{"formula": "Bi4 Na1 O10 Re1", "sg": "#2", "xc": "DFT-HSE06", "V/N [Å^3/atom]": 14.3}